Within r2SCAN, W diffusion along the Σ19 (116)[1-10] symmetric tilt grain boundary in bcc Mo (remark: this method missed its lab check) is found to have a [1-10] diffusion activation energy, migration plus any defect formation of 1.55 eV and a [33-1] diffusion activation energy, migration plus any defect formation of 3.34 eV. lattice diffusion of H in Ru was studied in RPBE+D4 (remark: the same calculation in r2SCAN missed its lab check), where its Q (formation + migration) equals 0.53 eV. Within PBEsol, O diffusion along the Σ13 (431)[-111] symmetric tilt grain boundary in fcc Cu (remark: the same calculation in r2SCAN missed its lab check) is found to have a [-111] diffusion activation energy, migration plus any defect formation of 0.63 eV, a [2-57] diffusion activation energy, migration plus any defect formation of 1.08 eV, a minimum activation energy over directions, referenced to bulk diffusion of 0.06 eV and a Qgb − Qv + E_seg (minimum over directions, E_seg < 0 for segregation) of -1.19 eV.